DFT results

## the aqueous cleavage of the Si-Si bond of Si(SiH3)2(OH)-SiH3 (a cluster model of silicon) by F⁻, 4 further explicit waters, etchant at 1 mol/L, associative path
ωB97M-V/C-PCM//B3LYP-D4 results
remark: this method missed its lab check
complexation free energy at 25 °C (reactant complex minus separated reactants): 17.5 kJ mol⁻¹
Gibbs free energy of the first transition state (Si-F bond formation) relative to the separated reactants at 25 °C: 42.8 kJ mol⁻¹
ΔG(INT) vs. separated reactants (adduct, 25 °C): 30.7 kJ mol⁻¹
Gibbs free energy of TS2 (Si–Si cleavage and H transfer) relative to the separated reactants at 25 °C: 59.0 kJ mol⁻¹
G(product complex) − G(separated reactants) at 25 °C: -61.7 kJ mol⁻¹

## Al(CH3)Br2 adsorbed on Al-terminated Al3Ti(110)
rev-vdW-DF2 results
shortest adsorbate-to-substrate Al–Ti bond distance: 2.79 Å
shortest Al_ads–Al_surf distance: 2.97 Å
shortest adsorbate-to-substrate Br–Al bond distance: 2.49 Å
Al–Br bond length in the adsorbate: 2.63 Å
Al–C bond length in the adsorbate: 1.98 Å
C–H bond length in the adsorbate: 1.10 Å

## amorphous In-Ga-Zn oxide (In:Ga:Zn = 1:1:2), Zn atom (bonded to 4 O; 3.88 Å from the defect) at an O vacancy holding one H (charge +1; as H on metal; the missing O was bonded to 3 In and 1 Zn; nearest metals Zn at 1.9 Å, In at 2.2 Å, In at 2.3 Å, In at 2.7 Å and Zn at 3.6 Å)
r²SCAN results
remark: such values missed their lab check; a learned potential made the glass; includes a lasting rearrangement of the glass
⁶⁷Zn quadrupolar coupling constant C_Q: 21.1 MHz
EFG asymmetry parameter η: 0.70

## methyl-terminated amorphous SiO₂ with residual OH (2.8 Si-CH₃ and 1.4 OH per nm²), a model of SiOCH, reaction C-H* + RuO4 → C-(RuO4·H)* at a full inhibitor layer of pivalic acid (bound by tBuCOOH + OH* → C5H9O2* + H2O; 0.7 per nm²), 1.45 nm² periodic slab model
optB88-vdW//r2SCAN+rVV10 results
remark: not checked against measurements; one patch of a glass that a learned potential made; the slab may have a lower form
TS energy relative to separated reactants: 0.84 eV
energy barrier with respect to the adsorbed state: 1.55 eV
change in transition-state energy on inhibition, inhibited minus uninhibited, most favourable site on each surface: 0.16 eV
ΔE, separated reactants → adsorbed products: -0.76 eV

## lone lithium (Li) atom on free-standing monolayer h-BN with an isolated B vacancy, lattice stretched 2% in both in-plane directions, as adsorbed
r2SCAN+rVV10 results
Li Bader charge: 0.90 e
Hirshfeld spin moment of Li: 0.02 μ_B
total spin magnetic moment: 2 μ_B
d_min(Li–N): 1.97 Å

## bare Ru(0001), inhibitor layer of pinacolborane (bound by HBpin → BC6H12O2* + ½ H2), 1.57 nm² cell, 0.6 molecules per nm²
r2SCAN+rVV10 results
E_vac − EF: 4.18 eV

## w-Ga₀.₇₅Sc₀.₂₅N:La with La at 12.5% of cation sites, zero stress, single Ga₃₀Sc₁₂La₆N₄₈ SQS, monodomain state
HSE results
remark: not checked against measurements
elastic stiffness C11: 232 GPa
elastic stiffness C12: 126 GPa
elastic stiffness C13: 110 GPa
elastic stiffness C33: 212 GPa
elastic stiffness C44: 67 GPa

## the gas-phase abstraction Hf(CH3O)4 + H → Hf(CH3O)3(HCHO) + H2
r2SCAN-D4//ωB97X-D3(BJ) results
remark: the same calculation in ωB97M-V missed its lab check on transition metals' reaction enthalpies
H(products) − H(reactants) at 298 K: -55.8 kJ mol⁻¹

## gaseous RhF⁺, quartet, cation of: rhodium monofluoride
ωB97M-V//ωB97X-D3(BJ) results
remark: the doublet is spin-contaminated, so the true gap may differ much
doublet-state electronic energy with respect to the quartet state: 0.36 eV

## gaseous GeCl3(StBu), name: (tert-butanethiolato)trichlorogermane
binary-encounter-Bethe (BEB) theory on Hartree-Fock orbitals with an ωB97M-V threshold results
remark: not checked against measurements
maximum total electron-impact ionization cross section: 25.0 Å²
electron ionization (EI) cross-section peak energy: 72 eV

## β-AlNi, Ta_Al
RPBE results
remark: not checked against measurements
Ω_rel: 6.8 Å³
dE_f/dε for biaxial strain in the (001) plane, tension positive: -43 meV/%
strain coefficient of the formation energy for uniaxial stress along [100], tension positive: -13 meV/%

## gas-phase dissociation Co(MeCp)⁺ → Co + MeCp⁺
ωB97M-V//ωB97X-D3(BJ) results
remark: not checked against measurements; unsure, as CCSD(T) disagrees; a ground state's spin is unsure
fragmentation energy at 0 K: 4.37 eV

## gas-phase dissociative ionization e⁻ + MoO2EtCl → Mo(O)EtCl + O⁺ + 2 e⁻
B2GP-PLYP-D3(BJ)//ωB97X-D3(BJ) results
remark: not checked against measurements; a ground state's spin is unsure
0 K thermochemical limit for the reaction: 20.37 eV

## zinc blende AlN with Zn on 12.5% of the cation sites and Hf on 12.5% of the cation sites, stress-free, one quasi-random Al36Zn6Hf6N48 cell
HSE06 on r2SCAN+rVV10 geometries results
remark: this method missed its lab check
calculated band-gap energy (counting any defect levels): 3.13 eV

## bare tetragonal W2N(001), of the β-Mo2N type, reaction RuO4 → RuO3* + O*, 1.46 nm² periodic slab model
rev-vdW-DF2//r2SCAN+rVV10 results
remark: r2SCAN+rVV10 missed its lab check on barriers; a higher saddle may lie on the way; its electronic state is in doubt; other bonds change too; the saddle may be that of another motion; the slab has a lower form
energy barrier with respect to the adsorbed state: 1.05 eV
TS energy relative to separated reactants: -9.06 eV

## isolated neutral Na–Se atom pair, head-on impact, CM-frame energies, lowest electronic state obtained
scalar-relativistic r2SCAN results
remark: not checked against measurements
apsis of the collision at 1 eV: 1.831 Å
apsis of the collision at 3 eV: 1.701 Å
apsis of the collision at 10 eV: 1.457 Å
apsis of the collision at 30 eV: 1.169 Å
apsis of the collision at 100 eV: 0.890 Å
apsis of the collision at 300 eV: 0.676 Å